compound; symmetry; method; E_form [eV/atom]
Sr2ZrTiO6; P4mm; GGA-PBEsol; -3.3